Simulation summary

At the DFT (LDA) level, polar orthorhombic (Pca21) ZrO2 with In on 6.25% of the cation sites and compensating vacancies on 1.56% of the O sites ((001) film at +2% biaxial strain, one quasi-random Zr30In2O63 cell, uniform polarization reversal through the tetragonal structure) (remark: not checked against measurements; the tetragonal structure is no minimum here, so the path may pass by others) shows a switching barrier of 31.7 meV per formula unit, an energy of the reversed state relative to the start, with the dopants left in place of 2.7 meV per formula unit and a spontaneous polarization (half the charge switched along c) of 46.4 μC/cm².
At the DFT-PBEsol level, the polar Pca2₁ phase of ZrO2 with 12.5 cat.% Gd and F on 6.25% of anion sites (stress-free, one quasi-random Zr28Gd4O60F4 cell, uniform polarization reversal through the tetragonal structure) (remark: not checked against measurements; the tetragonal structure is distorted) shows a switching barrier of 43.0 meV per formula unit, an energy of the reversed state relative to the start, with the dopants left in place of 19.4 meV per formula unit and a spontaneous polarization (half the charge switched along c) of 47.4 μC/cm².
At the DFT-PBEsol level, lutetium-doped HfO2 in the polar Pca2_1 phase, Lu on 6.25% of cation sites with compensating V_O on 1.56% of O sites ((111) film at -2% biaxial strain, one quasi-random Hf30Lu2O63 cell, lowest unconstrained path found for polarization reversal in 32 formula units) (remark: not checked against measurements) shows a switching barrier of 36.7 meV per formula unit.
At the DFT (LDA) level, polar orthorhombic (Pca21) HfO2 with La on 6.25% of the cation sites and Nb on 6.25% of the cation sites ((001) film at +2% biaxial strain, one quasi-random Hf28La2Nb2O64 cell, uniform polarization reversal with the polar and spacer layers swapping roles) (remark: not checked against measurements) shows a switching barrier of 21.7 meV per formula unit, an energy of the reversed state relative to the start, with the dopants left in place of -3.2 meV per formula unit and a spontaneous polarization (half the charge switched along c) of 48.2 μC/cm².
According to DFT (LDA), barium-doped ZrO2 in the polar Pca2_1 phase, Ba on 6.25% of cation sites with compensating V_O on 3.12% of O sites ((111) film at +2% biaxial strain, one quasi-random Zr30Ba2O62 cell, uniform polarization reversal with oxygen crossing the cation planes, through Pbcm) (remark: not checked against measurements; the polar phase is strongly distorted) has a switching barrier of 137.5 meV per formula unit, an energy of the reversed state relative to the start, with the dopants left in place of 10.5 meV per formula unit and a spontaneous polarization (half the charge switched along c) of 75.7 μC/cm².
At the DFT-r2SCAN level, wurtzite AlN with Ca on 2.08% of the cation sites and O on 2.08% of the anion sites (stress-free, one quasi-random Al47CaN47O cell, uniform polarization reversal through the layered hexagonal structure) (remark: not checked against measurements) shows a switching barrier of 227.6 meV per formula unit, an energy of the reversed state relative to the start, with the dopants left in place of 0.0 meV per formula unit and a spontaneous polarization (half the charge switched along c) of 131.8 μC/cm².
According to HSE06 on r²SCAN+rVV10 geometries, polar orthorhombic (Pca21) ZrO2 with uncompensated vacancies on 3.12% of the O sites ((001) film at -2% biaxial strain, Zr32O62 cell, uniform polarization reversal with oxygen crossing the cation planes, through Pbcm) (remark: not checked against measurements) has a switching barrier of 133.7 meV per formula unit.
According to r²SCAN+rVV10, Sr-doped polar orthorhombic (Pca2_1) ZrO2 with Sr on 3.12% of cation sites, compensating vacancies on 1.56% and uncompensated vacancies on 3.12% of the O sites (stress-free, one quasi-random Zr31SrO61 cell, uniform polarization reversal through the tetragonal structure) (remark: not checked against measurements) has a switching barrier of 39.9 meV per formula unit, an energy of the reversed state relative to the start, with the dopants left in place of 33.5 meV per formula unit and a spontaneous polarization (half the charge switched along c) of 45.6 μC/cm².
At the r²SCAN+rVV10 level, Zn and Hf co-doped wurtzite AlN (8.33% and 8.33% of cation sites, respectively) ((0001) film at +3% biaxial strain, one quasi-random Al40Zn4Hf4N48 cell, uniform polarization reversal through the layered hexagonal structure) (remark: not checked against measurements) shows a switching barrier of 170.0 meV per formula unit, an energy of the reversed state relative to the start, with the dopants left in place of -1.4 meV per formula unit and a spontaneous polarization (half the charge switched along c) of 109.9 μC/cm².
At the HSE06 on r²SCAN+rVV10 geometries level, zinc-doped ZrO2 in the polar Pca2_1 phase, Zn on 3.12% of cation sites with compensating V_O on 1.56% of O sites ((111) film at +2% biaxial strain, one quasi-random Zr31ZnO63 cell, uniform polarization reversal with oxygen crossing the cation planes, through Pbcm) (remark: not checked against measurements) shows a switching barrier of 167.8 meV per formula unit.
At the r²SCAN+rVV10 level, wurtzite Al0.67Sc0.33N with Zn on 2.08% of the cation sites and O on 2.08% of the anion sites (stress-free, one quasi-random Al31Sc16ZnN47O cell, uniform polarization reversal through the layered hexagonal structure) (remark: not checked against measurements) shows a switching barrier of 80.8 meV per formula unit and an energy of the reversed state relative to the start, with the dopants left in place of 6.2 meV per formula unit.
According to DFT-r2SCAN, calcium-doped HfO2 in the polar Pca2_1 phase, Ca on 6.25% of cation sites with compensating V_O on 3.12% of O sites ((001) film at -2% biaxial strain, one quasi-random Hf30Ca2O62 cell, lowest unconstrained path found for polarization reversal in 32 formula units) (remark: not checked against measurements; the path passes a structure below both polar states) has a switching barrier of 27.4 meV per formula unit.